Simulation summary

When NbSi<sub>2</sub>-on-NbSi<sub>2</sub>(10-12) thermal ALD (Si-terminated starting surface, Nb(CH<sub>3</sub>O)<sub>5</sub> pulse then SiH<sub>3</sub>Cl pulse) (doses: 10 Pa for 2 s then 100 Pa for 10 s, with 5 s purges) is calculated with a mean-field microkinetic model on r2SCAN+rVV10//rev-vdW-DF2 (worse than guessing on published processes) (remark: this model missed its lab check; growth from the precursor alone may be false; the model has no sink for the precursor's carbon, so any that stays limits growth; some by-products' volatility is assumed; saturation is unsure, as dense layers rebuild the surface; no growth of NbSi2, with solid SiO2 favoured; that may be false, as this functional puts deposition too far uphill; not yet steady; a gap in growth may be false, as a full layer can jam in the model), the net growth per cycle (GPC) of Nb at 300 °C is 0.00 atoms/nm² and the net growth per cycle (GPC) of Si at 300 °C is 0.00 atoms/nm².